We ran SOGGA11-X on Sb substituting for Se (site 1 of 2) in Mg3Se2Te (space group Cc) (1 in 16) and found that its calculated occupied-unoccupied gap is 2.596 eV, its total spin moment ms of the cell is 1 μB and its highest spin magnetic moment among all atomic sites is 0.461 μB.